Within the study of adsorption in HSE06 (starting from r²SCAN+rVV10's structures), GeTe$_{2}$(100) surface (I$\bar{4}$2d) is found to have an adsorption energy of S by HSE06 of 0.27 eV.
Within the study of adsorption in HSE06 (starting from r²SCAN's structures), the (0001) surface of NaGdCu2P2 (P-3m1) (slab: large) is found to have an adsorption energy of S by HSE06 of -0.44 eV.
The (110) surface of TbIrGa3 (Pm-3m) was studied in the study of adsorption in HSE06 (starting from r²SCAN's structures), where its adsorption energy of S by HSE06 equals -2.116 eV.